NiIr2Cu3 in No. 47 by HSE06 => density of states within about 0.2 eV of the Fermi level 0.478 states/eV per atom, shear modulus (Hill average) 71.12 GPa, Young's modulus (Hill average) 191.4 GPa, Poisson's ratio (Hill average) 0.345, longitudinal speed of sound in a polycrystal 4.630 km/s, transverse speed of sound in a polycrystal 2.250 km/s
ScSnN in P-6m2, at 10 GPa by LDA => density of states within about 0.2 eV of the Fermi level 0.222 states/eV per atom
AuCo2Sn2 in No. 51 by PBEsol => density of states within about 0.2 eV of the Fermi level 0.661 states/eV per atom, spin polarisation near the Fermi level -16.50 %, largest spin moment on one atom 0.398 μB
ScPd6Ge2 in No. 189 by r2SCAN-L => density of states within about 0.2 eV of the Fermi level 0.285 states/eV per atom
LiCuAg3Zn4 in No. 44, ε_biax = +1.5% in the (010) plane, all other strains zero by HISS => density of states within about 0.2 eV of the Fermi level 0.219 states/eV per atom, energy relative to the unstrained cell 3.989 meV/atom, mean in-plane stress, positive in tension 2.740 GPa
Mo2S3 in P21/m, +2.25% biaxial strain in the (001) plane by PBEsol (remark: doubtful: the average over energy may be far from the value at the Fermi level itself, and can even change the other way) => density of states within about 0.2 eV of the Fermi level 0.407 states/eV per atom
A15 Ta3Sn by PBEsol => density of states within about 0.2 eV of the Fermi level 1.155 states/eV per atom
CoPdNiSi6 in No. 156 by LDA => density of states within about 0.2 eV of the Fermi level 0.215 states/eV per atom